Computed values

Nb3 Ni5 Sb5 (C2), Nb_i[0] defect, 26-atom cell, from the pure elements | rev-vdW-DF2 (remark: doubtful: it includes the strain energy of another functional's geometry) | formation energy 0.97 eV
Zn7Al (C2/m), neutral H interstitial, 32-atom cell | HSE06 (remark: doubtful) | density of states within about 0.4 eV of the Fermi level 0.273 states/eV per atom
TiNbMo2 (P4/mmm), Pb substituting for Mo, 1 in 16 | HSE06 (remark: doubtful) | substitution energy -0.36 eV
C6 Nb1 Ti5 (P2/m), N_C defect (site 2 of 4), 1 in 24 | PBEsol | density of states within about 0.4 eV of the Fermi level 0.235 states/eV per atom